compound	space group	theory	remark	result
PrCu2Si2	#139	DFT (r2SCAN)	metallic, and in good metals electrons carry most of the heat	Pugh's ratio B/G 1.49; speed of sound (longitudinal) 5.86 km/s; v_t 3.49 km/s; average sound velocity 3.86 km/s; Debye characteristic temperature 451 K; minimum lattice thermal conductivity 1.1 W/(m K)
K2PtO3	P63/mcm	r²SCAN shifted to the HSE06 gap	-	n_o(589 nm) 1.99; n_c(589 nm) 2.34
Mn3Fe2Ge3O12	Ia-3d	r²SCAN+U	-	Weiss temperature θ_W -80 K
LaZrSbO6	#149	DFT (r2SCAN)	-	electron eff. mass (ab plane) 0.56 m₀; electron effective mass along [001] 0.82 m₀
Tl2SeBr4Cl2	#139	r²SCAN+rVV10	-	magnitude of the Br quadrupole coupling constant 322 MHz; Br NQR frequency ν_NQR (highest line) 161 MHz; EFG V_zz (Cl) 20.8 ×10²¹ V/m²; electric field gradient asymmetry η at the chlorine nucleus 0.00; magnitude of the Cl quadrupole coupling constant 41.1 MHz; Cl NQR frequency ν_NQR (highest line) 20.5 MHz
Mg2HfIr3	#65	DFT (r2SCAN)	-	real part of the dielectric constant at a wavelength of 633 nm -5.1; ε_2 at 633 nm 19
HfPd4Au3	#123	DFT (r2SCAN)	-	ε″ (interband, 0.5 eV) 23; ε″ (interband, 0.75 eV) 15; ε″ (interband, 1 eV) 22; ε″ (interband, 1.25 eV) 31; ε″ (interband, 1.5 eV) 33; ε″ (interband, 2 eV) 38
Sr2In3Ga	#8	DFT (r2SCAN)	-	(ρλ)_max (worst transport axis) 55.2 ×10⁻¹⁶ Ω m²